First-principles data

r²SCAN+rVV10 gives the reaction Co(CO)3(NO) → O* + C3CoNO3* at a full inhibitor layer of butanethiol (bound by BuSH → C4H9S* + ½ H2; 5.6 per nm²) on pristine (100) surface of TiN (1.78 nm² supercell) (remark: an unconfirmed saddle; the inhibitors move aside, over an unknown barrier; the reference layer relaxed to a lower form) a Bader atomic charge of the N atom taking part in the reaction, at the transition state of -0.84 e and a Bader atomic charge of the O atom taking part in the reaction, at the transition state of -0.87 e. r²SCAN+rVV10 gives the reaction [C6H5N]H* + AlEt3 → [C6H5N]AlEt2* + C2H6 (AlEt3 = triethylaluminium) at a full inhibitor layer of aniline (bound by aniline → C6H6N* + ½ H2; 2.7 per nm²) on bare W(110) (1.48 nm² cell) a Bader atomic charge of the N atom taking part in the reaction, at the transition state of -1.47 e, a Bader atomic charge of the H atom taking part in the reaction, at the transition state of 0.30 e, a Bader atomic charge of the Al atom taking part in the reaction, at the transition state of 2.39 e and a Bader atomic charge of the C atom taking part in the reaction, at the transition state of -0.50 e. r²SCAN+rVV10 gives the reaction [C2H2N3]* + Ru(tmm)(CO)3 → [C2H2N3]Ru(tmm)(CO)2* + CO (Ru(tmm)(CO)3 = tricarbonyl(trimethylenemethane)ruthenium) at a full inhibitor layer of 1,2,4-triazole (bound by triazole → C2H2N3* + ½ H2; 5.4 per nm²) on clean Cu(111) surface (1.48 nm² supercell) (remark: an unconfirmed saddle) a Bader atomic charge of the N atom taking part in the reaction, at the transition state of -1.26 e, a Bader atomic charge of the Ru atom taking part in the reaction, at the transition state of 0.97 e and a Bader atomic charge of the C atom taking part in the reaction, at the transition state of 1.11 e. r²SCAN+rVV10 predicts that the reaction N-H* + MoO2Cl2 → N-MoO2Cl* + HCl at a full inhibitor layer of octylphosphonic acid (bound by OctPO3H2 + NH2* → PC8H18O3* + NH3; 4.3 per nm²), less one molecule per cell, on amorphous Si3N4, surface groups: 4.3 NH2/nm² + 4.3 NH/nm² (1.16 nm² supercell) (remark: an unconfirmed saddle; one patch of a glass that a learned potential made; the reference layer relaxed to a lower form; the slab has a lower form) has a Bader atomic charge of the N atom taking part in the reaction, at the transition state of -1.72 e, a Bader atomic charge of the H atom taking part in the reaction, at the transition state of 0.32 e, a Bader atomic charge of the Mo atom taking part in the reaction, at the transition state of 2.57 e and a Bader atomic charge of the Cl atom taking part in the reaction, at the transition state of -0.32 e.